HSE06 predicts that Mo incorporated on the Hf sublattice in ordered Hf0.2Zr0.8Zn in P4/mmm (site fraction 1/4) has a calculated HOMO-LUMO gap of 0.000 eV.
rVV10 predicts that Nb incorporated on the Sn sublattice in SnSb2Te4 in R-3m (site fraction 1/4) (remark: doubtful: the moment doesn't fit the electron count, so bands are partly filled on this k-mesh) has a calculated HOMO-LUMO gap of 0.000 eV.
HSE06 gives a neutral H interstitial in Cd2Zn5S6Te in R3m (42 atoms/cell) a calculated HOMO-LUMO gap of 0.000 eV.
PBEsol0 gives H incorporated on the O sublattice in cubic BaZrO3 (site fraction 1/24) a calculated HOMO-LUMO gap of 0.000 eV.
PBEsol predicts that S incorporated on the As sublattice (site 1 of 3) in Ga4NAs3 in Pm (site fraction 1/12) has a calculated HOMO-LUMO gap of 0.000 eV.
DD-RSH-CAM gives Si incorporated on the N sublattice (3-fold site) in SrN6 in Fddd (site fraction 1/36) a calculated HOMO-LUMO gap of 3.173 eV, a total magnetic moment per cell of 1 μ_B and a highest spin moment of any atom of 0.332 μ_B.
PBEsol gives ordered In0.375Ga0.375Al0.25As in R3m a calculated HOMO-LUMO gap of 0.000 eV.
HSE06 predicts that Pb incorporated on the Sb sublattice in Ag5SbS4 in Cmc2_1 (site fraction 1/4) (remark: doubtful: a missing or small moment may come from starting with too little spin, or none) has a calculated HOMO-LUMO gap of 0.000 eV.
r2SCANh predicts that Ga4Al3N3P4 in Cm has a calculated HOMO-LUMO gap of 0.035 eV.
PBEsol+D3(BJ) predicts that a neutral In-on-Ga antisite (site 1 of 6) in InGa6Sb7 in P1 (28 atoms/cell) has a calculated HOMO-LUMO gap of 0.000 eV.
r2SCAN+rVV10 predicts that Ta incorporated on the Ru sublattice in Sr3CoRuO6 in R-3c (site fraction 1/4) (remark: doubtful: the run may have ended in a false, metastable or unconverged electronic or spin state) has a calculated HOMO-LUMO gap of 0.044 eV.
HSE06 predicts that a neutral Ga vacancy (site 2 of 4) in Ga4Al3N5P2 in Cm (28-atom cell) (remark: doubtful: the moment doesn't fit the electron count, so bands are partly filled on this k-mesh) has a calculated HOMO-LUMO gap of 0.000 eV, a total magnetic moment per cell of 2 μ_B and a highest spin moment of any atom of 0.549 μ_B.
r²SCAN predicts that Br substituting for O in antiperovskite Ba3SnO in Pm-3m (1 in 8) has a calculated HOMO-LUMO gap of 0.000 eV.
HSE06+D3(BJ) gives P substituting for S in MoSCl3 in P-1 (1 in 8) a calculated HOMO-LUMO gap of 1.415 eV, a total magnetic moment per cell of 7 μ_B and a highest spin moment of any atom of 1.031 μ_B.
PBEsol predicts that Si incorporated on the C sublattice in Sc4CSn2 in I4/mmm (site fraction 1/5) has a calculated HOMO-LUMO gap of 0.000 eV.
CAM-B3LYP gives Bi substituting for Si in Mg2GeSiN4 in Pmn21 (1 in 4) a calculated HOMO-LUMO gap of 3.815 eV, a total magnetic moment per cell of 1 μ_B and a highest spin moment of any atom of 0.266 μ_B.